Relaxed structures from a DFT study of dicobalt hexacarbonyl tert-butylacetylene adsorbed on β-Si3N4(0001) with 6.0 NH2 and 6.0 NH per nm²

They can include metastable forms and reference structures, such as a clean host or a free molecule. Learned potentials proposed many of the starting structures, and made any amorphous part.

A slab (C12Co2H55N69O6Si45), relaxed in r2SCAN+rVV10 with the first 60 atoms held:
189
Lattice="13.1581 0 0 -6.5791 11.3953 0 0 0 33" pbc="T T F"
H 10.907 0.976 5
H 6.859 1.361 5
H 1.971 1.461 5
H 4.328 4.775 5
H 0.28 5.159 5
H 8.55 5.26 5
H -2.251 8.573 5
H 6.859 8.957 5
H 1.971 9.058 5
H 4.546 1.866 5.36
H -0.657 2.727 5.36
H 9.268 3.005 5.359
H -2.033 5.664 5.36
H 5.922 6.525 5.36
H 2.689 6.803 5.359
H 4.546 9.463 5.36
H -0.657 10.323 5.36
H -3.89 10.602 5.359
N 8.772 0 6.197
Si 10.487 0.212 6.197
Si 7.731 1.379 6.197
Si 1.52 2.207 6.197
N -0.203 2.392 6.197
N 4.609 2.426 6.197
N 8.752 2.779 6.197
N 2.193 3.798 6.197
Si 3.908 4.011 6.197
Si 1.152 5.177 6.197
Si 8.099 6.006 6.197
N -1.97 6.225 6.197
N 6.376 6.191 6.197
N 2.173 6.577 6.197
N -4.386 7.597 6.197
Si -2.672 7.809 6.197
Si 7.731 8.975 6.197
Si 1.52 9.804 6.197
N -0.203 9.989 6.197
N 4.609 10.023 6.197
N -4.406 10.375 6.197
N 4.386 0 7.649
N 10.985 1.02 7.649
N 1.97 1.372 7.649
N 6.782 1.406 7.649
Si 5.059 1.591 7.649
Si -1.152 2.42 7.649
Si 9.251 3.586 7.649
N -2.193 3.799 7.649
N 4.406 4.818 7.649
N 0.203 5.205 7.649
N 8.549 5.171 7.649
Si -1.52 5.389 7.649
Si 5.427 6.218 7.649
Si 2.672 7.384 7.649
N 4.386 7.597 7.649
N -2.173 8.617 7.649
N 1.97 8.969 7.649
N 6.782 9.003 7.649
Si 5.059 9.188 7.649
Si -1.152 10.017 7.649
Si -3.908 11.183 7.649
N 8.772 0 9.131
Si 10.493 0.201 9.103
Si 7.738 1.391 9.103
Si 1.506 2.207 9.103
N -0.219 2.392 9.095
N 4.617 2.413 9.095
N 8.76 2.793 9.095
N 2.193 3.798 9.133
Si 3.914 3.998 9.102
Si 1.159 5.189 9.102
Si 8.085 6.006 9.103
N -1.961 6.211 9.096
N 6.36 6.189 9.095
N 2.181 6.59 9.094
N -4.386 7.597 9.131
Si -2.665 7.797 9.103
Si 7.738 8.987 9.102
Si 1.505 9.806 9.1
N -0.22 9.988 9.095
N 4.616 10.01 9.095
N -4.399 10.389 9.094
N 10.99 1.003 10.557
N 1.953 1.376 10.557
N 6.795 1.42 10.558
Si 5.076 1.584 10.556
Si -1.164 2.408 10.556
Si 9.246 3.602 10.558
N -2.193 3.799 10.649
N 4.411 4.8 10.556
N 0.217 5.221 10.557
N 8.53 5.175 10.559
Si -1.505 5.386 10.559
Si 5.416 6.207 10.557
Si 2.667 7.401 10.553
N 4.385 7.596 10.649
N -2.168 8.598 10.558
N 1.951 8.972 10.552
N 6.794 9.016 10.556
Si 5.075 9.184 10.557
Si -1.163 10.004 10.557
Si -3.912 11.197 10.556
N -2.193 11.394 10.648
N -0.157 2.42 11.937
N 4.56 2.446 11.938
N 8.755 2.725 11.94
N 6.42 6.22 11.94
N -2.019 6.251 11.941
N 2.179 6.519 11.937
N -0.156 10.019 11.939
N 4.561 10.05 11.937
N -4.404 10.32 11.937
Si 10.479 0.229 12.023
Si 7.724 1.365 12.022
Si 1.537 2.205 12.022
Si 3.899 4.019 12.015
Si 1.146 5.157 12.018
Si 8.115 6.006 12.024
Si -2.685 7.824 12.021
Si 7.721 8.96 12.02
Si 1.54 9.81 12.011
N 8.773 0.002 12.18
N 2.194 3.796 12.189
N 8.769 7.597 12.185
H 4.145 1.815 12.623
H 9.509 2.682 12.624
H -0.504 3.089 12.622
H -2.442 5.618 12.621
H 2.958 6.463 12.593
H 6.079 6.896 12.624
H 4.158 9.418 12.627
H -3.648 10.274 12.619
H -0.49 10.705 12.616
N 10.917 1.125 13.433
N 6.726 1.291 13.432
N 2.094 1.37 13.429
N 4.352 4.917 13.425
N 0.146 5.095 13.423
N 8.674 5.175 13.432
N -2.244 8.727 13.428
N 6.718 8.9 13.428
N 2.099 8.967 13.415
H 1.787 0.414 13.539
H 5.339 5.107 13.537
H 1.749 8.026 13.527
H -1.268 8.955 13.55
H 11.898 1.327 13.569
H 6.061 2.038 13.572
H 8.362 4.221 13.552
H -0.538 5.821 13.578
H 6.075 9.666 13.572
H 10.493 0.785 14.286
H 7.229 1.087 14.284
H 1.973 1.89 14.287
H 3.961 4.533 14.276
H 0.58 4.771 14.274
H 8.553 5.702 14.287
H -2.664 8.403 14.288
H 7.213 8.665 14.276
H 1.994 9.502 14.265
H 2.579 6.284 14.759
H 0.193 8.138 15.426
C 2.62 6.369 15.833
O 6.415 6.612 15.792
O 3.692 10.054 16.125
H -0.489 5.828 16.246
O 1.057 3.069 16.267
C 5.412 6.886 16.267
C 0.265 8.471 16.463
C 3.731 8.96 16.461
H 1.001 9.275 16.523
O 5.4 3.618 16.619
C 1.788 3.855 16.668
H -0.703 8.882 16.762
C 4.433 4.18 16.854
C 1.954 6.742 16.931
Co 3.843 7.304 17.01
Co 2.926 5.048 17.241
C -0.433 6.213 17.267
C 0.641 7.305 17.39
H -1.408 6.63 17.527
H -0.226 5.382 17.942
C 4.126 7.58 18.746
C 0.712 7.796 18.834
H 1.436 8.607 18.934
C 2.74 4.902 19.01
H -0.263 8.171 19.15
H 1.002 6.993 19.513
O 4.296 7.743 19.864
O 2.603 4.79 20.139

A slab (C12Co2H55N69O6Si45), relaxed in r2SCAN+rVV10 with the first 60 atoms held:
189
Lattice="13.1581 0 0 -6.5791 11.3953 0 0 0 33" pbc="T T F"
H 10.907 0.976 5
H 6.859 1.361 5
H 1.971 1.461 5
H 4.328 4.775 5
H 0.28 5.159 5
H 8.55 5.26 5
H -2.251 8.573 5
H 6.859 8.957 5
H 1.971 9.058 5
H 4.546 1.866 5.36
H -0.657 2.727 5.36
H 9.268 3.005 5.359
H -2.033 5.664 5.36
H 5.922 6.525 5.36
H 2.689 6.803 5.359
H 4.546 9.463 5.36
H -0.657 10.323 5.36
H -3.89 10.602 5.359
N 8.772 0 6.197
Si 10.487 0.212 6.197
Si 7.731 1.379 6.197
Si 1.52 2.207 6.197
N -0.203 2.392 6.197
N 4.609 2.426 6.197
N 8.752 2.779 6.197
N 2.193 3.798 6.197
Si 3.908 4.011 6.197
Si 1.152 5.177 6.197
Si 8.099 6.006 6.197
N -1.97 6.225 6.197
N 6.376 6.191 6.197
N 2.173 6.577 6.197
N -4.386 7.597 6.197
Si -2.672 7.809 6.197
Si 7.731 8.975 6.197
Si 1.52 9.804 6.197
N -0.203 9.989 6.197
N 4.609 10.023 6.197
N -4.406 10.375 6.197
N 4.386 0 7.649
N 10.985 1.02 7.649
N 1.97 1.372 7.649
N 6.782 1.406 7.649
Si 5.059 1.591 7.649
Si -1.152 2.42 7.649
Si 9.251 3.586 7.649
N -2.193 3.799 7.649
N 4.406 4.818 7.649
N 0.203 5.205 7.649
N 8.549 5.171 7.649
Si -1.52 5.389 7.649
Si 5.427 6.218 7.649
Si 2.672 7.384 7.649
N 4.386 7.597 7.649
N -2.173 8.617 7.649
N 1.97 8.969 7.649
N 6.782 9.003 7.649
Si 5.059 9.188 7.649
Si -1.152 10.017 7.649
Si -3.908 11.183 7.649
N 8.771 0.001 9.131
Si 10.492 0.2 9.102
Si 7.738 1.39 9.101
Si 1.506 2.208 9.102
N -0.219 2.392 9.095
N 4.616 2.413 9.095
N 8.76 2.791 9.095
N 2.194 3.798 9.132
Si 3.914 3.999 9.101
Si 1.159 5.188 9.102
Si 8.084 6.006 9.101
N -1.962 6.212 9.094
N 6.36 6.191 9.096
N 2.181 6.59 9.095
N -4.387 7.596 9.13
Si -2.666 7.798 9.102
Si 7.738 8.987 9.102
Si 1.506 9.805 9.102
N -0.219 9.989 9.095
N 4.617 10.01 9.095
N -4.399 10.389 9.095
N 10.989 1.003 10.557
N 1.952 1.376 10.556
N 6.792 1.422 10.554
Si 5.073 1.589 10.558
Si -1.165 2.409 10.556
Si 9.245 3.6 10.557
N 4.413 4.801 10.555
N 0.215 5.214 10.555
N 8.53 5.172 10.553
Si -1.504 5.387 10.556
Si 5.418 6.207 10.56
Si 2.666 7.4 10.557
N -2.171 8.603 10.555
N 1.955 8.974 10.556
N 6.794 9.016 10.556
Si 5.075 9.184 10.557
Si -1.162 10.005 10.557
Si -3.912 11.198 10.557
N 4.386 0.001 10.652
N 10.963 3.799 10.651
N 4.387 7.596 10.653
N -0.162 2.42 11.94
N 4.559 2.455 11.944
N 8.752 2.721 11.942
N 6.427 6.217 11.945
N -2.008 6.258 11.937
N 2.165 6.527 11.938
N -0.157 10.007 11.938
N 4.566 10.049 11.941
N -4.405 10.323 11.94
Si 10.477 0.226 12.019
Si 7.722 1.355 12.013
Si 1.532 2.209 12.017
Si 3.891 4.03 12.016
Si 1.139 5.162 12.021
Si 8.126 6.009 12.014
Si -2.679 7.827 12.02
Si 7.724 8.961 12.019
Si 1.538 9.801 12.022
N 2.189 3.798 12.184
N -4.384 7.6 12.176
N 2.193 11.393 12.178
H 4.118 1.821 12.611
H 9.523 2.648 12.606
H -0.499 3.101 12.62
H -2.427 5.626 12.619
H 2.918 6.485 12.623
H 6.106 6.922 12.61
H 4.145 9.417 12.621
H -3.645 10.272 12.619
H -0.499 10.676 12.626
N 10.908 1.131 13.43
N 6.712 1.268 13.413
N 2.091 1.373 13.426
N 4.318 4.955 13.407
N 0.142 5.084 13.431
N 8.722 5.182 13.403
N -2.251 8.726 13.434
N 6.725 8.884 13.428
N 2.106 8.982 13.433
H 1.782 0.417 13.538
H 6.011 1.983 13.543
H 8.502 4.208 13.54
H 5.275 5.246 13.534
H 11.887 1.337 13.564
H -0.525 5.828 13.578
H 1.795 8.035 13.592
H -1.271 8.913 13.589
H 6.055 9.63 13.558
H 10.479 0.792 14.28
H 7.199 1.041 14.267
H 1.974 1.898 14.282
H 3.865 4.7 14.271
H 0.637 4.86 14.283
H 8.744 5.71 14.261
H -2.705 8.405 14.279
H 7.237 8.694 14.279
H 2.079 9.531 14.281
H 6.65 3.871 14.71
H 3.896 2.661 15.347
C 6.633 3.884 15.789
H 5.572 0.875 15.963
O 8.791 0.842 16.149
O 8.2 7.391 16.098
O 3.893 6.535 16.301
C 3.663 2.8 16.405
O -2.796 4.92 16.388
C 8.447 1.863 16.542
C 7.493 6.578 16.488
H 3.32 3.824 16.565
C 4.877 6.034 16.598
H 2.844 2.126 16.668
C 9.425 4.336 16.68
C 6.007 3.392 16.864
C 5.308 1.026 17.011
Co 7.959 3.427 17.141
Co 6.397 5.313 17.09
H 4.474 0.361 17.246
C 4.888 2.48 17.276
H 6.156 0.745 17.637
C 4.533 2.653 18.751
C 8.077 3.148 18.899
H 4.167 3.661 18.95
C 6.274 5.544 18.852
H 3.751 1.944 19.031
H 5.399 2.47 19.39
O 8.152 2.95 20.022
O 6.205 5.687 19.983
